compound	theory	remark	reaction threshold energy from thermochemistry at 0 K [eV]
reaction SiH2(OSiH3)(g) + e⁻ → SiH(OSiH3)⁻(g) + H(g)	r²SCAN-D4//ωB97X-D3(BJ)	not checked against measurements	1.74